{"formula": "amorphous In-Ga-Zn-O (In:Ga:Zn = 5:1:6)", "case": "O atom (bonded to 2 In and 2 Zn; 2.40 Å from the defect) at an O vacancy holding two H (charge 0; as two H on metals; the missing O was bonded to 1 In, 1 Ga and 1 Zn; nearest metals Zn at 1.9 Å, Ga at 1.9 Å, In at 2.3 Å, Zn at 3.4 Å and Zn at 3.5 Å)", "xc": "HSE06 on r²SCAN geometries", "remark": "such values missed their lab check; a learned potential made the glass", "nuclear quadrupole coupling constant C_Q of ¹⁷O [MHz]": 4.13}
{"formula": "Ga-Zn-O in the amorphous phase (Ga:Zn at. ratio 5:1)", "case": "O atom (bonded to 2 Ga and 2 Zn at 1.92 to 2.10 Å), defect-free quenched configuration #1", "xc": "HSE06 on r²SCAN geometries", "remark": "such values missed their lab check; a learned potential made the glass; the sign means little, as η is near 1", "nuclear quadrupole coupling constant C_Q of ¹⁷O [MHz]": -1.75}
{"formula": "amorphous In-Ga-Zn-O (In:Ga:Zn = 2:3:1)", "case": "O atom (bonded to 1 In and 2 Ga; 2.77 Å from the defect) at an O vacancy holding one H (charge -1; as H on metal; the missing O was bonded to 2 In and 1 Ga; nearest metals Ga at 1.8 Å, In at 2.2 Å, In at 2.2 Å, Ga at 3.4 Å and In at 3.5 Å)", "xc": "HSE06 on r²SCAN geometries", "remark": "such values missed their lab check; a learned potential made the glass; it may ionize in a larger cell; metals trap two of the electrons, and in HSE06 such forms are almost never as stable as charge +1; includes a lasting rearrangement of the glass", "nuclear quadrupole coupling constant C_Q of ¹⁷O [MHz]": 5.25}
{"formula": "amorphous InGaZnO4 of low density (5.53 g/cm³)", "case": "O atom (bonded to 1 In, 1 Ga and 1 Zn; 2.65 Å from the defect) at interstitial H (charge -1; as a hydroxyl; nearest metals Zn at 2.4 Å, In at 2.5 Å, In at 2.5 Å, In at 2.6 Å and Ga at 2.9 Å)", "xc": "HSE06 on r²SCAN geometries", "remark": "such values missed their lab check; a learned potential made the glass; it may ionize in a larger cell; metals trap two of the electrons, and in HSE06 such forms are almost never as stable as charge +1", "nuclear quadrupole coupling constant C_Q of ¹⁷O [MHz]": 4.36}